Computed values

Ba3NiZn3 (space group C2/m) was studied in r2SCAN meta-GGA, where its Fermi-level density of states equals 0.63 per eV per atom.